First-principles data

compound & system & theory & remark & core-level In 3d binding-energy shift (relative to its element's mean in the defect-free film) [eV] \\
\hline
amorphous-phase InGaZnO4 & In atom (neighbours O at 2.11, 2.17, 2.20, 2.25 and 2.30 Å; H at 1.92 Å; nearest metal Ga at 3.11 Å; 1.92 Å from the defect) at an O vacancy holding one H (charge +1; as H on metal; the missing O was bonded to 3 In and 1 Ga; nearest metals In at 2.2 Å, Ga at 2.3 Å, In at 2.3 Å, In at 2.7 Å and Ga at 3.6 Å) & LAK ΔSCF on r2SCAN geometries & not checked against measurements; a learned potential made the glass; without the cell's charged background, about 0.2 eV higher per unit of positive charge & -0.03 \\